r²SCAN gives hexagonal VB₂ ((0001) in-plane biaxial strain of -0.8%) a wavenumber of the lowest-lying optical phonon at the Brillouin zone centre (negative if imaginary) of 485.8 cm^-1.
PBEsol predicts that CdSnBi₂ (Fm3̄m, cubic) has a wavenumber of the lowest-lying optical phonon at the Brillouin zone centre (negative if imaginary) of 58.36 cm^-1.